Simulation summary

PBE gives zincblende GaAs (space group F-43m, no. 216) (biaxial ε∥ = -2%, (110) plane) (remark: doubtful: it includes the strain energy of another functional's geometry) an energy relative to the unstrained structure of 21.03 meV atom⁻¹.
r2SCAN+SOC predicts that InAlNSb (space group P3m1, no. 156) ([0001] axis strained uniaxially by +2%) (remark: doubtful) has an energy relative to the unstrained structure of 3.727 meV atom⁻¹.
MACE-MPA-0 (machine-learned potential) gives GeSi2C2Sn (space group Imm2) (+1% uniaxial strain along [010], other dimensions held) an energy relative to the unstrained structure of 0.553 meV atom⁻¹ and an axial stress under uniaxial loading (tensile positive) of 1.165 GPa.
PET-MAD-S 1.6 (machine-learned potential) gives 4H-ZnS (space group P6_3mc, no. 186) (biaxial ε∥ = +0.8%, (0001) plane) an energy relative to the unstrained structure of 1.182 meV atom⁻¹ and an avg. in-plane stress (+ = tension) of 1.198 GPa.
PBE+D3(BJ) predicts that Bi3SbTe6 (space group Cm, no. 8) (biaxial ε∥ = -1%, (100) plane) has an energy relative to the unstrained structure of 1.363 meV atom⁻¹ and an avg. in-plane stress (+ = tension) of -0.665 GPa.
PET-OMAD-S (machine-learned potential) gives Ga3N2P (space group P3m1, no. 156) (biaxial ε∥ = -2%, (0001) plane) an energy relative to the unstrained structure of 8.819 meV atom⁻¹ and an avg. in-plane stress (+ = tension) of -5.205 GPa.
PBE gives Zn2SSe (space group P-4m2) (+1.6% biaxial strain in the (110) plane) an energy relative to the unstrained structure of 2.402 meV atom⁻¹ and an avg. in-plane stress (+ = tension) of 1.232 GPa.
Stillinger-Weber (force field) predicts that Zn5S4Se (space group I-4m2, no. 119) (biaxial ε∥ = -2.4%, (001) plane) has an energy relative to the unstrained structure of 7.586 meV atom⁻¹ and an avg. in-plane stress (+ = tension) of -2.676 GPa.
PBEsol gives kesterite-type Cu2ZnSnS4 (biaxial ε∥ = -0.8%, (001) plane) an energy relative to the unstrained structure of 0.752 meV atom⁻¹ and an avg. in-plane stress (+ = tension) of -0.693 GPa.
PET-OMAD-S (machine-learned potential) predicts that CdHgSeTe (space group P3m1, no. 156) (-1.5% [0001] uniaxial strain, lateral dimensions fixed) has an energy relative to the unstrained structure of 1.680 meV atom⁻¹ and an axial stress under uniaxial loading (tensile positive) of -1.138 GPa.
PBE gives NaH (space group Fm-3m, no. 225) (biaxial ε∥ = -1%, (001) plane) an energy relative to the unstrained structure of 0.468 meV atom⁻¹ and an avg. in-plane stress (+ = tension) of -0.508 GPa.
GFN1-xTB (tight binding) predicts that SnGe (space group Pm, no. 6) (+1.12% [010]/[001] shear strain) has an energy relative to the unstrained structure of 0.255 meV atom⁻¹ and a shear stress of 0.246 GPa.
PBE+D3 gives Sn4CuAu3 (space group P-3m1) (-2% biaxial strain in the (0001) plane) (remark: doubtful: it includes the strain energy of another functional's geometry) an energy relative to the unstrained structure of -3.712 meV atom⁻¹.
CHGNet 0.3.0 (machine-learned potential) predicts that CdMnTe2 (space group Cm) (-1.5% biaxial strain in the (001) plane) has an energy relative to the unstrained structure of 1.297 meV atom⁻¹ and an avg. in-plane stress (+ = tension) of -0.384 GPa.
MACE-MPA-0 (machine-learned potential) predicts that Re3Mn3In2C2 (space group P-4m2, no. 115) ((001) plane strained biaxially by -4.5%, remaining dimensions unchanged) (remark: not the ground state) has an energy relative to the unstrained structure of 96.41 meV atom⁻¹ and an avg. in-plane stress (+ = tension) of -30.43 GPa.
PBE+D3(BJ) predicts that Al5As4Sb (space group I-4m2) (+1% biaxial strain in the (001) plane, other dimensions held) has an energy relative to the unstrained structure of 2.254 meV atom⁻¹ and an avg. in-plane stress (+ = tension) of 1.471 GPa.
PBE gives Al2TaNbO8 (space group Cm, no. 8) ((010) plane strained biaxially by +2%, remaining dimensions unchanged) an energy relative to the unstrained structure of 11.39 meV atom⁻¹ and an avg. in-plane stress (+ = tension) of 7.557 GPa.
PET-OMAD-S (machine-learned potential) predicts that TaNb3P4 (space group C2) (+3% biaxial strain in the (010) plane) has an energy relative to the unstrained structure of 28.36 meV atom⁻¹ and an avg. in-plane stress (+ = tension) of 9.773 GPa.
PBE+D3(BJ) gives MoSSe (space group P-6m2) (-2% biaxial strain in the (0001) plane) an energy relative to the unstrained structure of 12.50 meV atom⁻¹ and an avg. in-plane stress (+ = tension) of -5.428 GPa.
rigid-ion Morse (force field) gives wurtzite MgO (biaxial ε∥ = -1.5%, (11-20) plane) an energy relative to the unstrained structure of 1.513 meV atom⁻¹ and an avg. in-plane stress (+ = tension) of -1.221 GPa.
PET-OMAD-S (machine-learned potential) predicts that TaNb5N6 (space group Cm, no. 8) (biaxial ε∥ = +1.5%, (001) plane) has an energy relative to the unstrained structure of 8.245 meV atom⁻¹ and an avg. in-plane stress (+ = tension) of 8.271 GPa.
LAK gives Nb6WC2N5 (space group P3m1, no. 156) (biaxial ε∥ = +1.5%, (0001) plane) (remark: doubtful: it includes the strain energy of another functional's geometry) an energy relative to the unstrained structure of -20.00 meV atom⁻¹.
PET-OMAD-S (machine-learned potential) gives BaPb3 (space group R-3m, no. 166) (biaxial ε∥ = -0.75%, (0001) plane) an energy relative to the unstrained structure of 0.616 meV atom⁻¹ and an avg. in-plane stress (+ = tension) of -0.412 GPa.
r2SCAN predicts that Cd3ZnS4 (space group P-43m, no. 215) (biaxial ε∥ = +1%, (001) plane) has an energy relative to the unstrained structure of 0.814 meV atom⁻¹ and an avg. in-plane stress (+ = tension) of 0.545 GPa.